Computed values

Within r2SCAN, Pb3S2I2 (C2/m, monoclinic) is found to have a heat of formation of -0.78 eV per atom.
ordered Li2BeSn0.25Ge0.75 (P-43m, cubic) was studied in HSE06, where its heat of formation equals -0.22 eV per atom.